DFT results

At the RPBE level, titanium disilicide (space group Fddd, orthorhombic) (C54 structure, b < a < c, uniaxial strain perpendicular to (001), in-plane lattice parameters fixed) (remark: not checked against measurements; in r2SCAN an instability sets in before the peak) shows a theoretical strength in uniaxial strain, taken at the first true-stress peak of 28.4 GPa and a nominal tensile strain at the stress maximum of 21 %.
According to r2SCAN meta-GGA, wolfram (space group Im3̄m, cubic) (under uniaxial strain perpendicular to (111), in-plane lattice parameters fixed) (remark: not checked against measurements) has a theoretical strength in uniaxial strain, taken at the first true-stress peak of 53.9 GPa, a nominal tensile strain at the stress maximum of 33 % and a theoretical strength as a fraction of the constrained modulus of 0.101.
According to HSE06 on r2SCAN geometries, carborundum (space group P6₃mc, hexagonal) (4H, loaded perpendicular to the (112̄0) planes, transverse cell dimensions clamped) (remark: not checked against measurements) has a theoretical strength in uniaxial strain estimated at the r2SCAN peak-stress strain of 62.1 GPa.